Simulation summary

With r2SCAN, we obtain for Ti2SiC [R-3m, no. 166] an average volume per atom of 13.0 Å^3/atom.

With r²SCAN+rVV10, we obtain for Im-3m Mo(110) on I41/amd ScPO4(110) a closest atomic contact across the interface of 2.16 Å and an interface dipole potential of 0.303 eV.